Computed values

| formula | system | method | remark | energy of the reversed state relative to the start, with the dopants left in place [meV per formula unit] | spontaneous polarization (half the charge switched along c) [μC/cm²] |
|---|---|---|---|---|---|
| charge-compensated La/Al co-doped polar orthorhombic HfO2 (Pca2_1) with La on 3.12% and Al on 3.12% of cation sites and vacancies on 1.56% of O sites | zero stress, single Hf30LaAlO63 SQS cell, homogeneous polarization switching with polar and spacer layers interchanged | r²SCAN | not checked against measurements | 16.4 | 46.0 |